First-principles data

## TiCoAl5 (space group P4/mmm)
optB88-vdW results
density of states within about 0.4 eV of the Fermi level: 0.418 states/eV per atom

## TiCo2NiSi5 (space group P3m1), Mn substituting for Ti, 1 in 4
MACE-MPA-0 (machine-learned potential) results
substitution energy: 1.05 eV

## RuTlOCl4, Se substituting for Cl in a sheet, 1 in 16
DFT (PBEsol) results
substitution energy: 1.24 eV

## Sc₄In₃N₇ (space group #44), As_N (site 3 of 7), substitution level 1/14
r2SCANh results
theoretical widest gap near the Fermi level: 1.309 eV
theoretical gap between filled and empty levels: 1.309 eV

## YGe3 (space group Cmcm), (100) surface, 6.0 Å film
hybrid DFT (HSE06) results
work function: 4.20 eV

## TiCo₂P₂ (112̄0) (space group #164), t_film = 3.6 Å
DFT (LDA) results
remark: doubtful: the result may owe much to the strain of another method's geometry
largest spin moment on one atom: 0.937 μB

## BaMgF4 (space group Cmcm), (010) surface, 7.2 Å film
DFT (LDA) results
electron affinity: 1.99 eV

## ZrNi₄Ag (space group #216), Cu_Ag, substitution level 1/4
DFT (PBEsol) results
density of states within about 0.4 eV of the Fermi level: 0.753 states/eV per atom

## Hf₂S₃ (112̄0) (space group #148), t_film = 6.1 Å
DFT (PBEsol) results
work function: 4.64 eV

## Fe5Si3 (space group Im-3m), Mn substituting for Fe (next to 8 Fe), 20% Mn
DFT (PBEsol) results
lattice constant a: 5.487 Å
mean distance from the doped site to its 8 nearest neighbours: 2.376 Å
change in volume per atom: 0.244 %

## K₂BC₃N₃ (space group #43), P_N (5-fold site), substitution level 1/12
B3LYP results
theoretical gap between filled and empty levels: 2.537 eV

## NbAl (space group P4/nmm)
DFT (PBEsol) results
elastic constant C33: 260.1 GPa
elastic constant C44: 56.89 GPa
Poisson's ratio (Hill average): 0.311
longitudinal speed of sound in a polycrystal: 5.989 km/s
transverse speed of sound in a polycrystal: 3.138 km/s
elastic Debye temperature: 406.6 K